First-principles data

## Al-terminated C2/m CuAl(001) with one adsorbed O atom per cell, cut with its top layer 0.22 Å above the next (Al) layer, termination variant 1, 146 Å² surface cell, cell with β = 125°
DFT-r2SCAN results
remark: the bare face reconstructs in this cell
average Al-O bonding distance, added atoms to substrate atoms: 1.84 angstrom

## Pmmn Cu3Al(100) with one adsorbed O atom per cell, 92 Å² surface cell, with the a axis shorter than b
DFT-r2SCAN results
average Al-O bonding distance, added atoms to substrate atoms: 1.74 angstrom
average Cu-O bonding distance, added atoms to substrate atoms: 1.94 angstrom